Simulation summary

crystal	space group	method	remark	formation energy [eV per atom]
In2GaAl3Sb6	P3m1	PET-OMat-S (machine-learned potential)	-	-0.11
tetragonal NaTaSO₂	P4/mmm	MACE-MPA-0+D3(BJ) (machine-learned potential)	-	-2.19
trigonal TaW₂SnSe₃S₅	P3m1	r2SCAN	doubtful: it includes the strain energy of another functional's geometry	-0.62
trigonal PbSi₃C₄	P3m1	MACE-MPA-0 (machine-learned potential)	-	0.30
calcite-type InBO₃	-	LDA	-	-2.30
tetragonal ordered Hf₀.₂₅Zr₀.₇₅O₂	I4/mmm	r2SCAN	-	-3.70
cubic CuIn₃	Pm3̄m	PBEsol	-	0.17
CsCl-type LaHg	Pm-3m	AM05	-	-0.53